Simulation summary

At the LAK on r²SCAN geometries level, an In atom (bonded to 6 O at 2.06 to 2.28 Å) in amorphous In2O3 (a-In2O3) (melt-quench model no. 7, without defects) (remark: such values missed their lab check, which had only other elements; a learned potential made the glass) shows a ¹¹⁵In quadrupolar coupling constant C_Q of -173 MHz.
At the LAK on r²SCAN geometries level, an In atom (bonded to 5 O at 2.07 to 2.21 Å) in a-InGaO (In:Ga = 3:1) (melt-quench model no. 8, without defects) (remark: such values missed their lab check, which had only other elements; a learned potential made the glass) shows a ¹¹⁵In quadrupolar coupling constant C_Q of 214 MHz.